Simulation summary

| formula | space group | method | result |
|---|---|---|---|
| Ti5Mo | P4/mmm | r²SCAN | interband contribution to ε_2 at 0.5 eV 78; interband contribution to ε_2 at 0.75 eV 59; interband contribution to ε_2 at 1 eV 44; interband contribution to ε_2 at 1.25 eV 31; interband contribution to ε_2 at 1.5 eV 21; interband contribution to ε_2 at 2 eV 17 |
| Ca2PdZn4Ga3 intermetallic | P-4m2 | r²SCAN | interband contribution to ε_2 at 3 eV 9.1; interband contribution to ε_2 at 5 eV 5.8 |
| SrPt4Si12 | Im-3 | r²SCAN | interband contribution to ε_2 at 0.5 eV 134; interband contribution to ε_2 at 0.75 eV 64; interband contribution to ε_2 at 1 eV 48; interband contribution to ε_2 at 1.25 eV 27; interband contribution to ε_2 at 1.5 eV 14; interband contribution to ε_2 at 2 eV 9.7 |
| Rh5Pt4 | I4/mmm | r²SCAN | interband contribution to ε_2 at 3 eV 14; interband contribution to ε_2 at 5 eV 4.3 |